A complex of substitutional Sc on the Si site and substitutional Cl on the C site (ScSi–ClC) in 4H-SiC (4H polytype, charge -2, on the C site with 4 Si at 1.88 to 1.90 Å and the Si site with 4 C at 1.88 to 1.89 Å, atom: Cl with 3 Si at 2.12 to 2.57 Å and 1 Sc at 2.31 Å, part of the defect) was studied in DFT (r2SCAN), where its ground-state Bader charge of Cl equals -0.85 e.
Within r2SCAN on r2SCAN+rVV10 geometries, a Cl atom (bonded to 3 Co of the surface; one of 3 alike) of reacted InCl3 (split into In (on Co) and 3 × Cl (on Co)) on clean Co(0001) (adsorbed at an areal density of 1.19/nm²) (remark: other products may be lower) is found to have a ground-state Bader charge of Cl of -0.57 e, a Bader charge on Cl in the core-hole state, including the charge of the hole of -0.06 e, a change in adsorbate Bader electron population from the ground state to the core-hole state (overestimates electron transfer) of 0.59 and a spread of the Cl 2p3/2 initial-state shifts across like atoms (highest minus lowest) of 0.06 eV.
A Cl atom (in Cl4MoO; bonded to Mo, and to Ta of the surface; one of 3 alike) of reacted MoOCl4 (split into Cl4Mo (on N and Ta) and O (on Ta)) on bare cubic TaN(100), distorted (coverage 0.65 per nm²) was studied in r2SCAN on r2SCAN+rVV10 geometries (remark: the thin slab distorts; the surface is metastable, as it has a lower form; other products may be lower), where its ground-state Bader charge of Cl equals -0.57 e, its Bader charge on Cl in the core-hole state, including the charge of the hole equals -0.03 e, its change in adsorbate Bader electron population from the ground state to the core-hole state (overestimates electron transfer) equals 0.65 and its spread of the Cl 2p3/2 initial-state shifts across like atoms (highest minus lowest) equals 0.47 eV.
A Cl atom (bonded to 2 Zn of the surface) of reacted SiMe3Cl (split into C3H9Si (on F) and Cl (on Zn)) on fluorinated wurtzite ZnO(10-10) with 11.9 F per nm² (adsorbed at an areal density of 0.75/nm²) was studied in r2SCAN on r2SCAN+rVV10 geometries (remark: the surface is metastable, as it has a lower form; other products may be lower), where its ground-state Bader charge of Cl equals -0.60 e, its Bader charge on Cl in the core-hole state, including the charge of the hole equals 0.07 e and its change in adsorbate Bader electron population from the ground state to the core-hole state (overestimates electron transfer) equals 0.29.
A Cl atom (bonded to Al, and to W of the surface; one of 2 alike) of intact adsorbed AlCl3 on clean W(110) (adsorbed at an areal density of 0.88/nm²) was studied in r2SCAN on r2SCAN+rVV10 geometries (remark: at best metastable, as a reacted form is lower), where its ground-state Bader charge of Cl equals -0.75 e, its Bader charge on Cl in the core-hole state, including the charge of the hole equals -0.12 e and its change in adsorbate Bader electron population from the ground state to the core-hole state (overestimates electron transfer) equals 0.70.
Within r2SCAN on r2SCAN+rVV10 geometries, a Cl atom (bonded to 3 Mo of the surface) of reacted WOCl4 (split into Cl3OW (on Mo) and Cl (on Mo)) on clean Mo(110) (adsorbed at an areal density of 0.89/nm²) (remark: other products may be lower) is found to have a ground-state Bader charge of Cl of -0.63 e, a Bader charge on Cl in the core-hole state, including the charge of the hole of -0.11 e and a change in adsorbate Bader electron population from the ground state to the core-hole state (overestimates electron transfer) of 0.55.
Within r2SCAN on r2SCAN+rVV10 geometries, a Cl atom (bonded to Cl, and to N and Hf of the surface) of intact adsorbed Cl2 on aminated monoclinic HfO2(001), with 3.8 bridging NH2 and 3.8 bridging OH per nm² (coverage 0.95 per nm²) (remark: the surface is metastable, as it has a lower form; at best metastable, as a reacted form is lower; a bond of the surface opens; less sure, as electrons probably drifted into a level that the hole pulls down) is found to have a Bader charge on Cl in the core-hole state, including the charge of the hole of 0.30 e and a change in adsorbate Bader electron population from the ground state to the core-hole state (overestimates electron transfer) of 0.40.